First-principles data

| Crystal | Space group | System | Theory | Electronic density of states near the Fermi level (within about 0.4 eV) [states/eV per atom] |
|---|---|---|---|---|
| NiZnAl4 | I422 | Cu_Ni, sublattice concentration 1/4 | r2SCAN | 0.338 |